Simulation summary

Formula	Symmetry	System	Method	Result
ZrGa2-type TiAl2	-	-	PBEsol	D(E) averaged from about 0.2 eV below to about 0.2 eV above EF 0.430 states/eV per atom
SnSSe	P63mc	-	r2SCAN+rVV10	D(E) averaged from about 0.2 eV below to about 0.2 eV above EF 0.341 states/eV per atom
ordered InP0.5Sb0.5	P3m1	-3.6% biaxial strain in the (10-10) plane	r2SCAN	D(E) averaged from about 0.2 eV below to about 0.2 eV above EF 0.033 states/eV per atom
ordered PtGe0.5Si0.5	Pmc21	+1.6% uniaxial strain along [100]	r2SCAN	D(E) averaged from about 0.2 eV below to about 0.2 eV above EF 0.214 states/eV per atom
SrHfRu4Si4	C2/m	-	r2SCAN	D(E) averaged from about 0.2 eV below to about 0.2 eV above EF 0.444 states/eV per atom
MgZr	R-3m	-	r2SCAN	D(E) averaged from about 0.2 eV below to about 0.2 eV above EF 0.551 states/eV per atom; mean Fermi velocity ⟨vF⟩ 4.471 10⁵ m/s
CuAu-type NbIr	-	-	optB88-vdW	D(E) averaged from about 0.2 eV below to about 0.2 eV above EF 0.835 states/eV per atom; mean Fermi velocity ⟨vF⟩ 6.132 10⁵ m/s
ZnSiN2	P-6m2	-	rev-vdW-DF2	D(E) averaged from about 0.2 eV below to about 0.2 eV above EF 0.403 states/eV per atom; mean Fermi velocity ⟨vF⟩ 3.393 10⁵ m/s